{"compound": "SnPb₂MgS₄", "space_group": "#10", "system": "+2.4% uniaxial strain along [100]", "method": "DFT (PBEsol)", "atomic volume [Å³ per atom]": 23.3}
{"compound": "Ba2Hg3Ga", "space_group": "Pmm2", "method": "DFT (PBEsol)", "density ρ [g/cm³]": 8.884, "mean nearest-neighbour distance [Å]": 3.069, "lattice constant a [Å]": 4.074, "cell length b [Å]": 4.953, "lattice constant c [Å]": 8.764, "mean bond length between the Hg site and its 3 nearest neighbours [Å]": 2.915}
{"compound": "SnPb₂CaTe₄", "space_group": "#10", "method": "SevenNet-l3i5 (machine-learned potential)", "remark": "without LO-TO splitting", "highest-frequency Γ mode without LO–TO splitting [cm^-1]": 139}
{"compound": "Ni₂YMgSi₂", "space_group": "#164", "method": "DFT (PBEsol)", "bulk modulus B [GPa]": 121}
{"compound": "MnCoB", "space_group": "Ima2", "method": "HSE06 hybrid DFT", "atomic volume [Å³ per atom]": 9.8}
{"compound": "SbSBr", "space_group": "C2/m", "method": "LAK", "theoretical VBM–CBM gap [eV]": 1.96, "expt.": "SbSBr (SbSI type, Pnma): band gap = 2.22 eV"}
{"compound": "Ba₄ClF₇", "space_group": "#6", "method": "PET-MAD-S 1.6 (machine-learned potential)", "atomic volume [Å³ per atom]": 20.6}
{"compound": "Ta₂CSeTe", "space_group": "#8", "method": "r2SCAN+rVV10", "electronic DOS in a window of about ±0.4 eV centered on the Fermi energy [states/eV per atom]": 0.187}
{"compound": "Lu₄N₂S₂Se", "space_group": "#12", "method": "SCAN0", "theoretical VBM–CBM gap [eV]": 3.26}
{"compound": "NiCo₂W", "space_group": "#139", "method": "DFT (PBEsol)", "bulk modulus B [GPa]": 296}
{"compound": "Ga₅ZnNb₂", "space_group": "#65", "method": "HISS+SOC", "theoretical VBM–CBM gap [eV]": 0.00}
{"compound": "PtSrH₂", "space_group": "#166", "method": "r2SCAN meta-GGA", "theoretical VBM–CBM gap [eV]": 1.55}
{"compound": "InAsO₄", "space_group": "#141", "method": "DFT-LDA", "theoretical smallest direct gap [eV]": 1.893}
{"compound": "Ni₂Ta", "space_group": "#71", "method": "DFT-LDA", "formation energy from the elements [eV/atom]": -0.37}
{"compound": "Ag₄Sr", "space_group": "#139", "method": "SevenNet-l3i5 (machine-learned potential)", "bulk modulus B [GPa]": 56}
{"compound": "BeMg₃Se₄", "space_group": "#215", "method": "DFT-LDA", "electron effective mass [mₑ]": 0.19}
{"compound": "Pd₄CoFeTa₂", "space_group": "#65", "method": "r2SCAN meta-GGA", "frequency of the lowest Γ-point optical mode (negative values denote imaginary frequencies) [cm^-1]": -208.9}
{"compound": "Sr2MgAu", "space_group": "R3m", "method": "PET-OMat-S (machine-learned potential)", "VRH shear modulus G [GPa]": 7.83, "Young's modulus E in the Hill approximation [GPa]": 20.52, "single-crystal elastic constant C11 [GPa]": 32.75, "single-crystal elastic constant C12 [GPa]": 18.18, "single-crystal elastic constant C13 [GPa]": 11.64, "single-crystal elastic constant C33 [GPa]": 20.79}
{"compound": "W₃Se₂Te₄", "space_group": "#187", "system": "-2.4% uniaxial strain along [0001]", "method": "r2SCAN+rVV10", "⟨ε⊥⟩ [%]": 0.140}
{"compound": "ordered Mg₀.₅Zn₀.₅O", "space_group": "#166", "method": "r2SCAN meta-GGA", "theoretical VBM–CBM gap [eV]": 2.95, "expt.": "Mg0.5Zn0.5O (alloy): band gap = 4.5 eV (film, metastable solid solution)"}
{"compound": "ordered Cd₀.₂₅Hg₀.₇₅Te", "space_group": "#38", "system": "+5.4% shear strain between [001] and [100]", "method": "DFT (PBEsol)", "E_strain [meV per atom]": 6.179, "shear stress τ [GPa]": 1.090}
{"compound": "TiSiC2", "space_group": "R3m", "method": "r2SCAN meta-GGA", "theoretical VBM–CBM gap [eV]": 1.29}
{"compound": "BaRh3Al2", "space_group": "P6/mmm", "system": "on the lattice of BaRh3Sn2", "method": "DFT-LDA", "remark": "doubtful: the k-mesh, or the interpolation on it, may be too coarse", "electronic DOS in a window of about ±0.2 eV centered on the Fermi energy [states/eV per atom]": 0.565}
{"compound": "Al₄PtRu₃", "space_group": "#47", "method": "LDA (VWN)", "electronic DOS in a window of about ±0.2 eV centered on the Fermi energy [states/eV per atom]": 0.552}
{"compound": "Sn₂ZrS₃Se₃", "space_group": "#156", "system": "+0.75% uniaxial strain along [11-20]", "method": "SCAN+rVV10", "E_strain [meV per atom]": 0.041, "uniaxial stress (tension positive) [GPa]": 0.841}
{"compound": "AlZn₃Ni₄", "space_group": "#139", "system": "at 7.5 GPa", "method": "r2SCAN meta-GGA", "frequency of the lowest Γ-point optical mode (negative values denote imaginary frequencies) [cm^-1]": 176.4}
{"compound": "In₃Ti₂La", "space_group": "#123", "method": "HSE06 hybrid DFT", "theoretical VBM–CBM gap [eV]": 0.00}
{"compound": "Co₃IrSi₄", "space_group": "#146", "method": "DFT (PBEsol)", "formation energy from the elements [eV/atom]": -0.70}
{"compound": "PtK₂P₂", "space_group": "#63", "method": "PET-OMAD-S (machine-learned potential)", "VRH shear modulus G [GPa]": 12.49, "Young's modulus E in the Hill approximation [GPa]": 31.61, "Poisson's ratio from the Hill-averaged bulk and shear moduli": 0.265, "polycrystalline longitudinal elastic wave velocity vl [km/s]": 3.015, "polycrystalline shear wave velocity [km/s]": 1.704, "Debye characteristic temperature from elastic data [K]": 190.8}
{"compound": "AlInSc₂N₄", "space_group": "#10", "method": "DFT (PBEsol)", "bulk modulus B [GPa]": 212}
{"compound": "SnPt₆Ta", "space_group": "#123", "method": "DFT (PBEsol)", "frequency of the lowest Γ-point optical mode (negative values denote imaginary frequencies) [cm^-1]": 59.08}
{"compound": "BiAgCuKCl₆", "space_group": "#146", "method": "TM", "remark": "doubtful: it relaxed to a cell whose proportions differ from the given one's by over 8%", "atomic volume [Å³ per atom]": 26.9}